Simulation summary

Formula, Symmetry, Functional, Result
Rb2KPaSe4, P2/m, r²SCAN+rVV10, band center ε_5f − E_VBM of occupied Pa states -0.98 eV; Se 4p PDOS per atom integrated over occupied states 4.7; band center ε_4p − E_VBM of occupied Se states -1.42 eV
Ni2GaSe3, Cc, DFT-r2SCAN, maximum spin moment within an atomic sphere 1.06 μ_B; avg. spin splitting (VBM − 1 eV to VBM) 0.053 eV; mean spin-splitting energy over the first 1 eV of the unoccupied bands 0.031 eV; maximal spin polarization P of the charge current 43 %; energy by which the best altermagnetic configuration is favored over the best non-altermagnetic one 7.2 meV per magnetic atom
K2PuCl4F2, C2/m, r²SCAN+rVV10, Pu spin moment magnitude (with SOC) 3.26 μ_B; total spin moment M_spin with spin–orbit coupling (SOC) 3.84 μB per formula unit
Zr3RhPt2In2Al, Amm2, DFT-r2SCAN, average Bader charge of Zr 1.69 e; average Bader charge of Rh -2.09 e; average Bader charge of Pt -2.31 e; average Bader charge of In 0.00 e; average Bader charge of Al 1.64 e
ScHf3Rh4, Pmmm, DFT-r2SCAN, ε1 at 633 nm -4.4; ε2 at 633 nm 10
Cs3TaS4, Pnma, r²SCAN+rVV10 shifted to the HSE06 gap, "refractive index along the a axis at 589 nm 2.07; n (E ∥ b, λ = 589 nm) 2.08; index of refraction along c at a wavelength of 589 nm 2.07"
LiLa2FeO6, R-3, DFT-HSE06, largest unsigned sphere-projected magnetic moment among iron sites 2.66 μ_B
Ca2NiC2, C2/c, DFT-r2SCAN, "unscreened plasma frequency 2.98 eV; RMS Fermi velocity 3.39 ×10⁵ m/s; bulk resistivity × electron mean free path 22.4 ×10⁻¹⁶ Ω m²; ωp,min 1.65 eV; ωp,max 4.56 eV; figure of merit ρλ along the optimal transport axis 10.3 ×10⁻¹⁶ Ω m²"